Simulation summary

According to PBE, the (100) surface of AuPS4 [I-4] (13.1 Å film) has an avg. NN distance r_NN of 2.121 Å, a distance between the top and bottom atomic planes of the slab of 11.96 Å and a minimum atomic pair distance r_min of 2.061 Å.
At the optB88-vdW level, a free-standing 2D crystal of BiGaSe8Ta2 [P2, no. 3] (2 layers thick) shows a theoretical E_g^dir of 0.820 eV.
At the PBE level, substitutional gallium on the silicon site in Mn2S4Si olivine (1/4 substitution) (remark: not the ground state) shows a net magnetic moment of the simulation cell (spin only) of 39 μB and a max. atomic spin moment m_s of 4.527 μB.
At the PBEsol level, GeO8Si2Sn [P1, no. 1] shows an enthalpy of formation of -2.2 eV atom⁻¹.
According to PBEsol+D3(BJ), a free-standing 2D crystal of Ga2SSe [P3m1, no. 156] (2 layers thick) (remark: doubtful) has an electron affinity of 3.6 eV.
According to HSEsol, a free-standing 2D crystal of S3Se4TeZr4 (remark: doubtful) has an ionization energy of 6.0 eV.
At the WC level, GaIn3P2Sb2 [Amm2, no. 38] (remark: doubtful: it includes the strain energy of another functional's geometry) shows a ΔE_mix vs. Amm2 In3GaSb4 and Amm2 In3GaP4 of 53.21 meV atom⁻¹.
At the PBE0 level, zirconium tetrachloride (ZrCl4) [P2/c, no. 13] shows a theoretical VBM–CBM gap of 5.6 eV.
According to PET-OMAD-S (machine-learned potential), Ge2N4Sn [Pm, no. 6] has a V/N of 14 A^3/atom.
At the LDA level, the (001) surface of baddeleyite-type titanium dioxide [P21/c, no. 14] (7.5 Å thick film) (remark: doubtful: it includes the strain energy of another functional's geometry) shows a surface energy σ of 1.2 J m-2. Measurements on TiO2 (rutile, P42/mnm) find a mean surface energy of 2.2 J/m² (anhydrous surface).
According to rVV10, NbWS2Se2 [Pm] has a DOS within ~0.4 eV of E_F of 0.506 states/eV per atom.
At the rev-vdW-DF2 level, a sheet of Ti2CTe2 [I4/mmm] (1 layer) shows an electron work function of 4.7 eV.
At the PBEsol level, Fe3Ge2HfMn3Si4 [P1, no. 1] (remark: not the ground state) shows an average distance between Si and its 6 nearest neighbours of 2.432 Å.
According to PBEsol, AsFe6Ga2Mn6P [I-42m, no. 121] has a total magnetic moment per atom of 1.5 μB/atom.
At the PBEsol level, substitutional gold on the copper site (site 1 of 2) in AgCu3 [P4/mmm, no. 123] (16.7% Au doping, -2% biaxial strain in the (001) plane) shows a lattice parameter along the a axis of 3.632 Å, a c of 4.019 Å, an average distance from the impurity site to the 12 nearest atoms of 2.662 Å and an atomic volume change ΔΩ/Ω_0 of 5.651 %.
At the PBE level, the (111) surface of Ru3Ta [Pm-3m, no. 221] (4.5 Å thick film) shows a theoretical VBM–CBM gap of 0.0 eV.
At the PBE level, a neutral gallium-site vacancy (site 1 of 6) in AsGa6N3P2 [P1, no. 1] (24-atom cell, μ_i = μ_i(pure element)) (remark: doubtful: it includes the strain energy of another functional's geometry) shows an E_f of 1.1 eV.
According to PET-OMat-S (machine-learned potential), a neutral lithium-on-sodium antisite (site 2 of 2) in As2GaLiNa2 [Cmce, no. 64] (24-atom cell, μ_i = μ_i(pure element)) has an E_f of 0.1 eV.
According to PBE, the (11-20) surface of HfN2Nb [P-6m2, no. 187] (7.6 Å thick film) has a DOS within ~0.2 eV of E_F of 0.564 states/eV per atom.
According to PBE, substitutional lanthanum on the barium site in BaGe2SrZn2 [P-6m2, no. 187] (1/4 substitution) has a DOS within ~0.4 eV of E_F of 0.429 states/eV per atom.
According to PET-MAD-S 1.6 (machine-learned potential), F3HMgZn [Cmcm, no. 63] has an arithmetic mean of the Voigt and Reuss shear moduli of 43.63 GPa, a Hill-averaged Young's modulus of 112.5 GPa, an isotropic Poisson ratio (VRH) of 0.289, an isotropic aggregate V_P of 6.216 km s⁻¹, a transverse elastic wave velocity in the polycrystal of 3.383 km s⁻¹ and a θ_D from elastic constants of 509.6 K.
According to PBE+D3(BJ), a free-standing 2D crystal of antimony trisulfide (Sb2S3) [C2/m, no. 12] (2 layers thick) has an ionization energy of 5.8 eV.
According to MACE-MPA-0+D3(BJ) (machine-learned potential), a free-standing 2D crystal of Hf4S10Zr [C2/m, no. 12] (2 layers thick) has a cleavage energy of 0.4 J m-2.
At the HSE06@PBE level, the (11-20) surface of C2HfSi [R3m, no. 160] (8.3 Å thick film) shows an electron affinity of 2.7 eV.